Q: What does rev-vdW-DF2//r2SCAN+rVV10 give for SiMe3(NMe2) adsorbed on fluorinated monoclinic ZrO2(001), with 7.5 bridging F per nm² (coverage 0.93 per nm², intact) (remark: not checked against measurements)?
A: The adsorption energy, negative when adsorption is favourable is -1.01 eV.